DFT results

1. CsKCd2As2 in P-3m1: PET-OMat-S+D3(BJ) (machine-learned potential) formation energy from the elements -0.36 eV per atom
2. cubic Sc<sub>6</sub>Al<sub>2</sub>O in Fm-3m, no. 225: HSE Poisson's ratio (Hill) 0.244, polycrystalline P-wave velocity 6.837 km s⁻¹, transverse acoustic velocity v<sub>T</sub> in polycrystalline form 3.976 km s⁻¹, elastic-constant Debye temperature T<sub>D</sub> 490.8 K
3. Ca4AsS2Cl in I4/mmm: r2SCAN+D3(BJ) (remark: doubtful) m<sub>e</sub>* 0.42 m_0
4. monoclinic BaMg<sub>2</sub>As<sub>2</sub> in C2/m, no. 12: DFT-LDA atomic volume 25.7 Å³ per atom
5. trigonal SrMgAu<sub>2</sub>In<sub>2</sub> in P-3m1, no. 164: SevenNet-0 (machine-learned potential) G<sub>Hill</sub> 7.27 GPa, Young's modulus (Voigt–Reuss–Hill average) 20.80 GPa, elastic stiffness coefficient c<sub>11</sub> 78.28 GPa, elastic stiffness coefficient c<sub>12</sub> 69.41 GPa, elastic stiffness coefficient c<sub>13</sub> 35.05 GPa, elastic stiffness coefficient c<sub>33</sub> 50.64 GPa
6. CH2N4 in P1, at 4 GPa: rVV10 atomic volume 8.8 Å³ per atom
7. tetragonal CdPbAs<sub>2</sub> in I-42d, no. 122: PET-OMat-S+D3(BJ) (machine-learned potential) elastic stiffness coefficient c<sub>44</sub> 20.20 GPa, Poisson's ratio (Hill) 0.371, polycrystalline P-wave velocity 3.135 km s⁻¹, transverse acoustic velocity v<sub>T</sub> in polycrystalline form 1.418 km s⁻¹, elastic-constant Debye temperature T<sub>D</sub> 153.4 K
8. BaZrN2O8 in P-3m1: SevenNet-l3i5 (machine-learned potential) elastic stiffness coefficient c<sub>44</sub> 49.47 GPa, Poisson's ratio (Hill) 0.276, polycrystalline P-wave velocity 6.313 km s⁻¹, transverse acoustic velocity v<sub>T</sub> in polycrystalline form 3.514 km s⁻¹, elastic-constant Debye temperature T<sub>D</sub> 487.3 K
9. orthorhombic Mg<sub>2</sub>GaPN<sub>4</sub> in Pmn2<sub>1</sub>, no. 31, +1.6% biaxial strain in the (001) plane, other dimensions held: HSE calculated direct band gap 3.793 eV
10. rhombohedral GeSiC<sub>3</sub> in R-3m, no. 166: rVV10 calculated direct band gap 0.629 eV
11. rhombohedral NaAlS<sub>2</sub> in R-3m, no. 166: r²SCAN hole effective mass (harmonic mean over directions) 0.794 m_0
12. tetragonal MgVGe in P4/nmm, no. 129, at 6 GPa: DFT-LDA density of states within about 0.2 eV of the Fermi energy 0.477 states/eV per atom
13. orthorhombic Al<sub>4</sub>PAsSb<sub>2</sub> in Amm2, no. 38: TASK hole effective mass (harmonic mean over directions) 0.274 m_0
14. Cs2PbZn2Se3S in Cm: PET-OMat-S (machine-learned potential) frequency of the lowest Γ-point optical mode (negative values denote imaginary frequencies) 35.37 cm-1
15. orthorhombic HgTa<sub>2</sub>O<sub>6</sub> in Imm2, no. 44: GGA-PBEsol atomic volume 13.0 Å³ per atom
16. KH2N in Cm: HSE12 calculated direct band gap 3.753 eV
17. hexagonal LiIBr₂ in P6₃/mmc, uniaxial strain ∥ [11̄00]: -1%: HSE calculated direct band gap 1.718 eV
18. β1-Cu3Al in Fm-3m, -1% biaxial strain in the (111) plane: DFT-LDA calculated band gap 0.00 eV
19. rhombohedral MgZn<sub>3</sub>STe<sub>3</sub> in R3m, no. 160: r2SCAN+D3(BJ)-ATM atomic volume 26.8 Å³ per atom
20. FeSi2 in P4/mmm, -2.4% biaxial strain in the (001) plane: rev-vdW-DF2 (remark: without LO-TO splitting) maximum zone-center phonon frequency (no LO-TO splitting) 542 cm-1
21. NbSnSeTe3 in P3m1: r2SCAN-L calculated band gap 0.00 eV
22. PdPtZn10 in C2/m: PET-OMat-S (machine-learned potential) frequency of the lowest Γ-point optical mode (negative values denote imaginary frequencies) 37.68 cm-1
23. tetragonal NaAgGa<sub>2</sub>S<sub>4</sub> in I-4, no. 82: MACE-MPA-0+D3(BJ) (machine-learned potential) elastic stiffness coefficient c<sub>44</sub> 22.25 GPa, Poisson's ratio (Hill) 0.361, polycrystalline P-wave velocity 4.367 km s⁻¹, transverse acoustic velocity v<sub>T</sub> in polycrystalline form 2.034 km s⁻¹, elastic-constant Debye temperature T<sub>D</sub> 243.6 K
24. Rb4K2OTe2 in I4/mmm: MS0 formation energy from the elements -1.10 eV per atom
25. CaBi2ZrO6 in R3, at 4.5 GPa: MACE-MPA-0 (machine-learned potential) atomic volume 15.0 Å³ per atom
26. tetragonal CaAgSiGe<sub>2</sub> in I4mm, no. 107: GGA-PBEsol atomic volume 19.8 Å³ per atom
27. rhombohedral LiGeP in R3m, no. 160: PET-OMat-S (machine-learned potential) formation energy from the elements -0.35 eV per atom
28. KCdCl2Br in P4/mmm: rSCAN m<sub>e</sub>* 0.25 m_0
29. Ta3Mo4 in R-3m: PET-OMAD-S (machine-learned potential) G<sub>Hill</sub> 81.79 GPa, Young's modulus (Voigt–Reuss–Hill average) 219.1 GPa, elastic stiffness coefficient c<sub>11</sub> 330.1 GPa, elastic stiffness coefficient c<sub>12</sub> 170.1 GPa, elastic stiffness coefficient c<sub>13</sub> 185.0 GPa, elastic stiffness coefficient c<sub>33</sub> 306.4 GPa
30. orthorhombic Sc<sub>2</sub>SiO<sub>5</sub> in Cmc2<sub>1</sub>, no. 36: r²SCAN m<sub>e</sub>* 1.95 m_0
31. orthorhombic K<sub>2</sub>Li<sub>2</sub>ZrTe<sub>4</sub> in C222, no. 21: rev-vdW-DF2 formation energy from the elements -1.02 eV per atom
32. monoclinic ordered Hf<sub>2.5</sub>Zr<sub>0.5</sub>C in C2/m, no. 12: r²SCAN formation energy from the elements -0.50 eV per atom